Simulation summary

A Ga atom (bonded to 5 O; 2.72 Å from the defect) at interstitial H (charge +1; as a hydroxyl; nearest metals Ga at 2.4 Å, Zn at 2.5 Å, Zn at 2.5 Å, Ga at 2.7 Å and Ga at 2.8 Å) in amorphous Ga-Zn-O with Ga:Zn = 2:1 was studied in HSE06 on r²SCAN geometries (remark: such values missed their lab check; a learned potential made the glass), where its ⁷¹Ga C_Q equals 12.4 MHz.
Within DFT (r2SCAN), a Ga atom (bonded to 4 O; 3.75 Å from the defect) at an O vacancy holding two H (charge 0; as two H on metals; the missing O was bonded to 2 Ga and 1 Zn; nearest metals Ga at 1.9 Å, Zn at 2.1 Å, Ga at 2.2 Å, In at 3.4 Å and Ga at 3.7 Å) in reduced-density amorphous InGaZnO4 (ρ = 5.24 g cm⁻³) (remark: such values missed their lab check; a learned potential made the glass) is found to have a ⁷¹Ga C_Q of -15.8 MHz and an asymmetry parameter of the nuclear quadrupole interaction of 0.15.
Within DFT (r2SCAN), a Ga atom (with a share of the trapped electrons; neighbours O at 1.87, 1.96 and 2.02 Å; nearest metal Ga at 2.63 Å; 1.26 Å from the defect) at an O vacancy (charge 0; the missing O was bonded to 2 Ga; nearest metals Ga at 1.3 Å, Ga at 1.6 Å, Ga at 3.0 Å, Ga at 3.5 Å and Ga at 3.7 Å) in amorphous Ga2O3 (remark: such values missed their lab check; a learned potential made the glass; includes a lasting rearrangement of the glass) is found to have a ⁷¹Ga C_Q of -30.6 MHz and an asymmetry parameter of the nuclear quadrupole interaction of 0.66.
A Ga atom (with a share of the trapped electrons; neighbours O at 1.91, 1.91 and 1.92 Å; nearest metal Ga at 2.48 Å; 2.0 Å from the defect) at an O vacancy holding one H (charge -1; as H on metal; the missing O was bonded to 3 Ga; nearest metals Ga at 1.3 Å, Ga at 2.0 Å, Ga at 2.4 Å, Ga at 3.0 Å and Ga at 3.5 Å) in amorphous Ga-Zn-O with Ga:Zn = 5:1 was studied in LAK on r²SCAN geometries (remark: such values missed their lab check; a learned potential made the glass; metals trap two of the electrons, and in HSE06 such forms are almost never as stable as charge +1; the sign means little, as η is near 1), where its ⁷¹Ga C_Q equals 28.7 MHz and its asymmetry parameter of the nuclear quadrupole interaction equals 0.98.
A Ga atom (bonded to 4 O at 1.86 to 1.90 Å) in amorphous phase of In-Ga-Zn-O with 1:3:2 cation stoichiometry (defect-free, quenched sample 2) was studied in r²SCAN with semicore states (remark: such values missed their lab check; a learned potential made the glass), where its ⁷¹Ga C_Q equals -19.0 MHz.
Within HSE06 on r²SCAN geometries, a Ga atom (bonded to 4 O; 3.22 Å from the defect) at interstitial H (charge -1; as H on metal; nearest metals Zn at 1.7 Å, In at 1.8 Å, Zn at 2.6 Å, Zn at 3.1 Å and Ga at 3.2 Å) in amorphous phase of In-Ga-Zn-O with 5:1:3 cation stoichiometry (remark: such values missed their lab check; a learned potential made the glass; usually not the lowest form at this charge) is found to have a ⁷¹Ga C_Q of 6.6 MHz.
A Ga atom (neighbours O at 1.80, 1.85 and 1.93 Å; H at 1.59 Å; nearest metal Ga at 2.72 Å; 1.59 Å from the defect) at an O vacancy holding one H (charge +1; as H on metal; the missing O was bonded to 3 Ga; nearest metals Ga at 1.8 Å, Ga at 2.2 Å, Ga at 2.3 Å, Ga at 2.8 Å and Ga at 3.4 Å) in amorphous In-Ga-O with In:Ga = 1:5 was studied in DFT (r2SCAN) (remark: such values missed their lab check; a learned potential made the glass), where its ⁷¹Ga C_Q equals -22.8 MHz and its asymmetry parameter of the nuclear quadrupole interaction equals 0.70.
Within LAK on r²SCAN geometries, a Ga atom (bonded to 4 O; to 5 O without the defect; 2.81 Å from the defect) at interstitial H (charge +1; as a hydroxyl; nearest metals In at 2.6 Å, In at 2.6 Å, Ga at 2.8 Å, In at 2.8 Å and In at 3.2 Å) in amorphous In-Ga-O with In:Ga = 3:1 (remark: such values missed their lab check; a learned potential made the glass; includes a lasting rearrangement of the glass) is found to have a ⁷¹Ga C_Q of 26.4 MHz.
A Ga atom (bonded to 4 O; 3.67 Å from the defect) at an O vacancy (charge +2; the missing O was bonded to 2 In and 1 Ga; nearest metals In at 2.1 Å, Ga at 2.5 Å, In at 2.6 Å, In at 3.2 Å and In at 3.3 Å) in amorphous In-Ga-O with In:Ga = 1:1 was studied in HSE06 on r²SCAN geometries (remark: such values missed their lab check; a learned potential made the glass; includes a lasting rearrangement of the glass), where its ⁷¹Ga C_Q equals 8.2 MHz.
A Ga atom (bonded to 4 O; 3.25 Å from the defect) at an O vacancy (charge 0; the missing O was bonded to 3 Ga; nearest metals Ga at 1.6 Å, Ga at 1.6 Å, Ga at 2.4 Å, Ga at 3.2 Å and Zn at 3.4 Å) in amorphous phase of In-Ga-Zn-O with 1:2:1 cation stoichiometry was studied in LAK on r²SCAN geometries (remark: such values missed their lab check; a learned potential made the glass), where its ⁷¹Ga C_Q equals -19.1 MHz.
Within HSE06 on r²SCAN geometries, a Ga atom (bonded to 4 O at 1.86 to 1.91 Å) in amorphous phase of In-Ga-Zn-O with 2:1:1 cation stoichiometry (defect-free, quenched sample 2) (remark: such values missed their lab check; a learned potential made the glass) is found to have a ⁷¹Ga C_Q of 21.7 MHz.
Within HSE06 on r²SCAN geometries, a Ga atom (bonded to 4 O; 2.77 Å from the defect) at interstitial H (charge +1; as a hydroxyl; nearest metals Zn at 2.5 Å, Zn at 2.7 Å, Ga at 2.8 Å, In at 2.8 Å and In at 2.9 Å) in amorphous phase of In-Ga-Zn-O with 2:2:1 cation stoichiometry (remark: such values missed their lab check; a learned potential made the glass) is found to have a ⁷¹Ga C_Q of 18.5 MHz.
A Ga atom (bonded to 4 O at 1.83 to 1.88 Å) in amorphous phase of In-Ga-Zn-O with 2:1:3 cation stoichiometry (defect-free, quenched sample 1) was studied in HSE06 on r²SCAN geometries (remark: such values missed their lab check; a learned potential made the glass), where its ⁷¹Ga C_Q equals -20.4 MHz.
Within HSE06 on r²SCAN geometries, a Ga atom (bonded to 4 O; 2.42 Å from the defect) at interstitial H (charge -1; as a hydroxyl; nearest metals Ga at 2.4 Å, Zn at 2.6 Å, In at 2.7 Å, In at 2.7 Å and Zn at 3.0 Å) in amorphous phase of In-Ga-Zn-O with 1:3:6 cation stoichiometry (remark: such values missed their lab check; a learned potential made the glass; metals trap two of the electrons, and in HSE06 such forms are almost never as stable as charge +1) is found to have a ⁷¹Ga C_Q of 20.5 MHz.
Within DFT (r2SCAN), a Ga atom (bonded to 5 O; 3.96 Å from the defect) at an O vacancy (charge +2; the missing O was bonded to 3 In; nearest metals In at 1.9 Å, In at 2.2 Å, In at 2.6 Å, In at 3.5 Å and In at 3.7 Å) in amorphous phase of In-Ga-Zn-O with 10:1:1 cation stoichiometry (remark: such values missed their lab check; a learned potential made the glass; the structure isn't a minimum in HSE06; includes a lasting rearrangement of the glass) is found to have a ⁷¹Ga C_Q of 11.6 MHz and an asymmetry parameter of the nuclear quadrupole interaction of 0.57.
A Ga atom (bonded to 6 O at 1.88 to 2.30 Å) in amorphous phase of In-Ga-Zn-O with 4:1:1 cation stoichiometry (defect-free, quenched sample 4) was studied in LAK on r²SCAN geometries (remark: such values missed their lab check; a learned potential made the glass), where its ⁷¹Ga C_Q equals -22.3 MHz.